r2SCAN run on ErTl (Pm3̄m) finished: 5d-projected electron count per Er site in the occupied bands = 2.0, EF-referenced center of mass of the occupied Er 5d partial DOS = -2.30 eV, 6s-projected electron count per Tl site in the occupied bands = 1.3, EF-referenced center of mass of the occupied Tl 6s partial DOS = -7.15 eV, 6p-projected electron count per Tl site in the occupied bands = 2.2, EF-referenced center of mass of the occupied Tl 6p partial DOS = -2.31 eV
r2SCAN run on SrPd3CuB (P6/mmm) finished: 4d-projected electron count per Pd site in the occupied bands = 9.3, EF-referenced center of mass of the occupied Pd 4d partial DOS = -3.58 eV, 3d-projected electron count per Cu site in the occupied bands = 9.8, EF-referenced center of mass of the occupied Cu 3d partial DOS = -2.35 eV, 2p-projected electron count per B site in the occupied bands = 2.4, EF-referenced center of mass of the occupied B 2p partial DOS = -4.46 eV
r2SCAN run on Cs₂HfTe₃O₁₂ (R3̄m) finished: 5p-projected electron count per Cs site in the occupied bands = 6.0, occupied Cs 5p band center relative to the valence band maximum = -5.68 eV, 5d-projected electron count per Hf site in the occupied bands = 1.7, occupied Hf 5d band center relative to the valence band maximum = -3.11 eV, 5s-projected electron count per Te site in the occupied bands = 0.7, occupied Te 5s band center relative to the valence band maximum = -9.71 eV
r²SCAN+rVV10 run on BaAu₂GeSe₂S₂ (C2) finished: 4p-projected electron count per Ge site in the occupied bands = 2.2, 4p-projected electron count per Se site in the occupied bands = 4.7, occupied Se 4p band center relative to the valence band maximum = -3.30 eV, 3p-projected electron count per S site in the occupied bands = 4.8, occupied S 3p band center relative to the valence band maximum = -3.69 eV
r2SCAN run on MnPd₂Au₆ (C2/m) finished: 3d-projected electron count per Mn site in the occupied bands = 5.4, EF-referenced center of mass of the occupied Mn 3d partial DOS = -3.39 eV, 4d-projected electron count per Pd site in the occupied bands = 9.5, EF-referenced center of mass of the occupied Pd 4d partial DOS = -2.42 eV, 5d-projected electron count per Au site in the occupied bands = 9.7, EF-referenced center of mass of the occupied Au 5d partial DOS = -4.37 eV
r2SCAN run on Sc3Rh (Immm) finished: 3d-projected electron count per Sc site in the occupied bands = 1.9, EF-referenced center of mass of the occupied Sc 3d partial DOS = -1.43 eV, 4d-projected electron count per Rh site in the occupied bands = 8.4, EF-referenced center of mass of the occupied Rh 4d partial DOS = -2.86 eV
r2SCAN run on Ca₃TeO₄Br₂ (Amm2) finished: 5s-projected electron count per Te site in the occupied bands = 1.3, occupied Te 5s band center relative to the valence band maximum = -7.97 eV, 5p-projected electron count per Te site in the occupied bands = 1.9, occupied Te 5p band center relative to the valence band maximum = -3.89 eV, 4p-projected electron count per Br site in the occupied bands = 5.7, occupied Br 4p band center relative to the valence band maximum = -1.83 eV
r²SCAN+U run on GaMoO₃ (C2/c) finished: 4s-projected electron count per Ga site in the occupied bands = 0.5, occupied Ga 4s band center relative to the valence band maximum = -7.20 eV, 4p-projected electron count per Ga site in the occupied bands = 0.7, occupied Ga 4p band center relative to the valence band maximum = -5.07 eV, 4d-projected electron count per Mo site in the occupied bands = 4.0, occupied Mo 4d band center relative to the valence band maximum = -2.92 eV